Computed values

r2SCAN on HSE06 geometries gives a pair made of a nitrogen-on-boron antisite defect and hydrogen at an interstitial site in h-BN (P6<sub>3</sub>/mmc, hexagonal) (at the measured lattice, charge 0, spin 1/2, about Cs symmetry, nucleus: N with 1 H at 1.00 Å and 2 B at 1.42 Å, 2.41 Å from the atom with the most spin) (remark: in a test radical the isotropic part was over 25% off the all-electron value) a ¹⁴N isotropic hyperfine coupling constant of 2.19 MHz and an axial part b of the ¹⁴N hyperfine interaction (A∥ = a<sub>iso</sub> + 2b) of 1.86 MHz.
r2SCAN predicts that an O atom (bonded to 1 In and 2 Ga; 3.29 Å from the defect) at an O vacancy holding one H (charge -1; as H on metal; the missing O was bonded to 2 In and 2 Ga; nearest metals Ga at 1.8 Å, In at 2.4 Å, Ga at 2.5 Å, In at 3.1 Å and In at 3.3 Å) in amorphous In-Ga-Zn oxide (In:Ga:Zn = 2:3:1) (remark: not checked against measurements; a learned potential made the glass; it may ionize in a larger cell; metals trap two of the electrons, and in HSE06 such forms are almost never as stable as charge +1; without the cell's charged background, about 0.2 eV higher per unit of positive charge; with the core hole its sign may differ) has an O 1s binding energy shift in the initial-state approximation, relative to the O mean in the pristine film of 0.05 eV and a change in the atom's initial-state O 1s binding energy on introducing the defect of -0.13 eV.
LAK on r2SCAN geometries predicts that an O atom (bonded to 2 In and 2 Zn; 3.78 Å from the defect) at two interstitial H from a split H2 (charge 0; as one H on metal and a hydroxyl; the metals nearest to either H are Zn at 1.6 Å, Zn at 2.4 Å, Zn at 2.5 Å, In at 2.6 Å and In at 2.7 Å) in amorphous indium zinc oxide with an atomic In:Zn ratio of 1:5 (remark: such values missed their lab check; a learned potential made the glass; includes a lasting rearrangement of the glass) has a C_Q(¹⁷O) of 1.58 MHz.
HSE06+rVV10 on r2SCAN+rVV10 geometries gives one niobium atom on an unsupported 1H-MoTe<sub>2</sub> monolayer with a pair of tellurium vacancies stacked directly above one another in the two faces (remark: the same calculation in r2SCAN+rVV10 missed its lab check) an E<sub>b</sub> at the lowest-energy site, relative to the free atom (positive = bound) of 6.22 eV, a transition-state energy relative to the isolated atom, for passage through the sheet of -5.28 eV, an energy of the most strongly bound site measured from the adatom state on the pristine sheet of -3.91 eV and a relative energy of the pass-through transition state (zero: adatom on pristine sheet) of -2.97 eV.
PBEsol on HSE06 geometries gives a pair made of gallium-site aluminum and gallium-site calcium in GaN (charge 0, spin 1/2, about C1 symmetry, nucleus: Ga with 4 N at 1.93 to 1.96 Å, 1.96 Å from the atom with the most spin) (remark: the isotropic part lacks core polarization) an A<sub>iso</sub>(⁶⁹Ga) of -55.1 MHz and an anisotropic part (A∥ − a<sub>iso</sub>)/2 of the ⁶⁹Ga hyperfine interaction of 2.34 MHz.
r2SCAN with HSE06 band edges gives selenium-site oxygen in ordered Mg<sub>0.125</sub>Zn<sub>0.875</sub>Se (F-43m, cubic) (ordered-alloy host, Wyckoff position 16e, coordinated by 3 Zn and 1 Mg (mean bond length 2.47 Å), elemental reservoirs) (remark: not checked against measurements) a formation energy with the Fermi level at midgap of -0.98 eV and a most stable charge state with the Fermi level at midgap of 0.00 e.
r2SCAN+rVV10 predicts that the reaction O-H* + Mn(EtCp)2 → O-Mn(EtCp)* + EtCpH (first ligand exchange) on hydroxylated α-Al<sub>2</sub>O<sub>3</sub>(0001) with 15.3 bridging OH/nm² (surface cell area 1.37 nm²) (remark: crowded by its periodic images; the gas's spin state is unsure) has a zero-point vibrational energy (ZPVE) correction to the TS energy, relative to the separated reactants of -0.16 eV.
PBEsol predicts that the band of the Si-O stretch of OH bonded to Si (2 modes per cell) at the reacting site before the step Hf-O-H* + GaMe3 → Hf-O-GaMe2* + CH4 (earlier: HfCl4 binds at O-H and loses Cl as HCl, then H2O replaces the grafted group's Cl with OH, releasing HCl (three times)) on hydroxylated α-cristobalite SiO<sub>2</sub>(101) (single silanols, 4.9 OH/nm²) (1.6 nm² supercell) (remark: such values missed their lab check in r2SCAN+rVV10) has a harmonic freq. (intensity-weighted avg.) of 942 1/cm.
binary-encounter-Bethe (BEB) theory on Hartree-Fock orbitals with an ωB97M-V threshold gives gaseous WF2Cl (name: chlorodifluorotungsten) (remark: not checked against measurements) a total EI cross section (10 eV) of 0.0671 Å².
r2SCAN predicts that a Zn atom (bonded to 4 O at 1.93 to 2.02 Å) (the lower in coupling of 2 such) in amorphous oxide with a metal composition of In:Ga:Zn = 1:3:6 (quenched structure 7, no defects) (remark: such values missed their lab check; a learned potential made the glass) has a ⁶⁷Zn quadrupolar coupling constant C_Q of 10.2 MHz and an asymmetry parameter of the nuclear quadrupole interaction of 0.64.
rev-vdW-DF2 gives SiCl<sub>3</sub>* → SiCl<sub>2</sub>* + Cl* on a RuSi(110) slab (CsCl type, Ru/Si-terminated) with a preadsorbed Si coverage of 14.4 nm⁻² (0.97 nm² surface supercell) (remark: this method missed its lab check on clean surfaces' barriers; the surface itself rearranges) an E<sub>TS</sub> − E(separately adsorbed products) of 0.63 eV.
DD-r2SCAN gives a pair made of an arsenic-on-gallium antisite defect and arsenic-site selenium in GaAs (ground-state structure at each charge state q) a relaxation volume of the defect with charge +1, electron chemical potential at the VBM of 11.9 Å³, a ΔV<sub>rel</sub> (q = +1, E<sub>F</sub> = E<sub>C</sub>) of 30.1 Å³, a biaxial strain coefficient of the formation energy ((001) plane, tensile strain positive) in charge state +1, Fermi energy at the valence-band maximum of -64 meV/%, a dE_f/dε for uniaxial stress ∥ [110] (ε > 0 in tension, q = +1, E<sub>F</sub> = E<sub>VBM</sub>, min. over orientations) of -79 meV/% and a strain coefficient of the formation energy (tension positive) for uniaxial loading along [110] with free lateral relaxation, most positive over orientations, charge +1, Fermi level at E<sub>V</sub> of 17 meV/%.
r2SCAN+rVV10 gives cation-codoped polar orthorhombic ZrO<sub>2</sub> containing La (9.38% of cation sites) and V (9.38% of cation sites) (stress-free, one SQS (Zr<sub>26</sub>La<sub>3</sub>V<sub>3</sub>O<sub>64</sub>), homogeneous switching, polar layers become spacers and spacers become polar) (remark: the polar phase is strongly distorted) a mean anion–cation relative displacement of 0.469 Å and a path-averaged effective charge of an anion of -1.98 e.
HSE06 predicts that 6.25 cat% La-doped polar orthorhombic HfO<sub>2</sub> (Pca21) with charge-compensating vacancies on 1.56% of the oxygen sites and dopants sequentially filling neighboring cation layers perpendicular to the c axis (zero stress, Hf<sub>30</sub>La<sub>2</sub>O<sub>63</sub> supercell, single domain, axis 1 ∥ long axis, axis 3 ∥ P (fluorite reference)) (remark: not checked against measurements) has an elastic stiffness coefficient c11 (Voigt notation) of 345 GPa, an elastic stiffness coefficient c22 (Voigt notation) of 391 GPa, an elastic stiffness coefficient c33 (Voigt notation) of 375 GPa, an elastic stiffness coefficient c23 (Voigt notation) of 125 GPa, an elastic stiffness coefficient c13 (Voigt notation) of 94 GPa and an elastic stiffness coefficient c12 (Voigt notation) of 135 GPa.
HSE06 predicts that titanium-site magnesium in rutile (TiO<sub>2</sub>) (remark: the host's gap is unsure) has a (0/−2) thermodynamic transition level above the valence band edge of 0.58 eV.
harmonic transition-state theory on optB88-vdW//rev-vdW-DF2 predicts that the reaction Ru(Me-amd)2(CO)2* → Ru(CH3NC(CH3)NCH2)(Me-amd)(CO)2* + H* on Ru(10-15) precovered with 1.8 Me-amd per nm² (1.69 nm² cell, Me-amd: N,N'-dimethylacetamidinate) (remark: the same calculation in rev-vdW-DF2 missed its lab check on clean surfaces' barriers; may be too fast, as any rise to the separated fragments isn't counted) has a log10 k<sub>fwd</sub> (s⁻¹) at 200 °C of 6.2, a log10 k<sub>fwd</sub> (s⁻¹) at 300 °C of 7.5, a log10 k<sub>fwd</sub> (s⁻¹) at 400 °C of 8.4 and a log10 of the unblocked reaction probability per gas-surface encounter at 300 °C (no blocking by the layer) of 0.0.